crystal	symmetry	case	functional	remark	result
SiSeS(100) surface	P21/c, monoclinic	-	r2SCAN+rVV10	-	surface energy γ 0.1 J m⁻²
MoAuB2	P3m1	-	r²SCAN	-	mean atomic volume 11 Å3/atom
TlLa8Ga3N12	P-1, triclinic	-	r2SCAN+rVV10	-	magnetization M 0.0 μB/atom
TaVO5(010) surface	Pnma, orthorhombic	on: anion	r2SCAN+U	-	E_ads(H) on an anion -1.21 eV
BiSb4Te2	C2/m, monoclinic	-	r2SCAN+D4	-	elongation ratio of the Wulff shape 1.44; particle flatness (Wulff model) 1.18; Wulff area fraction of the main facet family 22 %; Wulff-averaged surface energy 0.33 J m⁻²; formation energy of a 5 nm nanoparticle 0.012 eV per atom; sphericity of the Wulff shape 0.90
LuZr2NiPt2Sn2Bi	C2221	-	r²SCAN	-	bulk modulus 124 GPa
CaCu4Sn	F-43m, cubic	-	PBEsol	-	mean atomic volume 15 Å3/atom
Nb9O(110) surface	Im-3m, cubic	-	r²SCAN	-	surface energy γ 2.1 J m⁻²
Ti3Rh2AgAu	Cmmm, orthorhombic	-	r²SCAN	the magnetic order is undecided	site magnetic moment (max.) 0.68 μB; magnetization 0.17 T; spin polarization ratio at the Fermi energy (absolute value) 13 %; energy gain of the FM state over the most stable alternative spin configuration 3 meV per magnetic atom
Al2CS	I-42d, tetragonal	-	HSE06	-	calculated VBM–CBM gap 2.5 eV
Hf11N12(0001) surface	R-3m, rhombohedral	-	r²SCAN	-	surface energy γ 0.1 J m⁻²
LaCoSi2(110) surface	Cmcm, orthorhombic	-	r²SCAN	on (110), nearest to La and Si	r2SCAN activation energy for dissociation of adsorbed NH3 0.76 eV; r2SCAN TS energy for NH3 dissociation relative to the gas-phase molecule and clean surface -0.05 eV; final-state energy for NH3 dissociation onto adjacent sites (r2SCAN) -1.33 eV
NiRuP2	Pmn21, orthorhombic	-	r²SCAN	-	magnetization M 0.0 μB/atom
AlAsO3(0001) surface	P6322, hexagonal	-	r2SCAN+rVV10	-	VBM depth below vacuum 6.1 eV
ZrIr	Pmma	-	r²SCAN	-	modulus of rigidity 52 GPa; modulus of elasticity in tension 144 GPa
Sc4GeS2	Cmcm	-	r2SCAN+rVV10	-	density ρ 3.90 g/cc; energy relative to competing phases 30 meV atom⁻¹; cohesive energy Ec 5.43 eV per atom; Fermi-level density of states 0.64 per eV per atom
Sm3AlO6(110) surface	Cmc21, orthorhombic	-	band alignment in G0W0 (on r2SCAN's bands)	4f levels left out	IP (G0W0, most stable surface) 6.49 eV; G0W0 electron affinity of the most stable surface -0.03 eV
Zr10Al29	C2/m, monoclinic	no spin	r²SCAN	-	E_f -0.5 eV per atom
NaRaBiTe3	Cmcm, orthorhombic	-	HSE06	-	calculated smallest direct gap 1.26 eV; calculated band gap in the presence of spin-orbit coupling 0.35 eV
MoO(SO4)	P4/n, tetragonal	(001) surface	r²SCAN	-	surface energy γ 0.7 J m⁻²
V2B	I4/mcm, tetragonal	-	r²SCAN	-	modulus of rigidity 208 GPa; modulus of elasticity in tension 490 GPa
Ba3(PO4)2	R-3m	F on O's site	the study of a defect in HSE06 (on r2SCAN's structures)	-	dopant donor level below the CBM (HSE06) 2.22 eV; defect acceptor charge transition level (CTL) relative to EV from the HSE06 hybrid functional 4.78 eV; HSE06 depth of the defect's deepest level from the nearer band edge 2.22 eV
MgZnGeSeBrCl3	P3m1, trigonal	-	r²SCAN	-	density ρ 3.50 g/cc; cohesive energy Ec 3.13 eV per atom
AlSbO4	Pna21, orthorhombic	-	r2SCAN+rVV10	-	magnetization M 0.0 μB/atom
Li3VO4	Pmn21	-	r²SCAN	-	modulus of rigidity 36 GPa; modulus of elasticity in tension 93 GPa
Mg2SnSe2I2	R-3m, rhombohedral	-	G₀W₀@r2SCAN (with r2SCAN's spin-orbit coupling added)	-	calculated minimum direct band gap (G0W0+SOC) 2.15 eV; calculated G₀W₀+SOC gap difference Eg(direct) − Eg(fundamental) 0.02 eV
CoTaTe2	P21/c	-	r2SCAN+rVV10	-	calculated VBM–CBM gap 0.0 eV
KLiAgSbS4	I-4, tetragonal	-	r2SCAN+rVV10	-	magnetization M 0.0 μB/atom
TlErZnS3	Cmcm, orthorhombic	-	r²SCAN	-	mean atomic volume 24 Å3/atom
Li3Au5	Cmmm, orthorhombic	-	r²SCAN	-	mean atomic volume 16 Å3/atom
Ti2Mo2Al	R-3m, rhombohedral	-	r²SCAN	-	modulus of rigidity 54 GPa; modulus of elasticity in tension 146 GPa
La4Ac2CuW2O13Cl5	P-1, triclinic	-	r2SCAN+rVV10	-	E_f -3.1 eV per atom